DFT results

β-Si3N4(0001) with 6.0 Cl per nm² and 6.0 NH per nm², recoil ejection of SiCl from the surface, kick along the outward normal to the group SiCl as a whole, which has 3 Si-N bonds to the surface and whose Si lies 1.80 Å below the highest atom, 1.50 nm² cell at 0 K
functional: r2SCAN molecular dynamics
remark: not checked against measurements
outward kinetic energy of escaped silicon (estimated, 33.22 eV recoil): 1.00 eV
outward E_kin of SiCl after escape (estimate for 43.69 eV recoil): 26.16 eV